Computed values

Within GGA-PBEsol, TiPtRu₂ (space group #123) is found to have a density of states within about 0.2 eV of the Fermi energy of 1.022 states/eV per atom, a ⟨vF⟩ of 4.100 10⁵ m/s, a modulus of rigidity (Hill average) of 145.6 GPa, a VRH-averaged elastic modulus E of 371.9 GPa, a C11 of 408.4 GPa and a C12 of 210.0 GPa.